Calculated properties

Compound  Symmetry  Theory  Theoretical layer band gap [eV]
monoclinic PdSeO3  P21/m  HSE06  2.96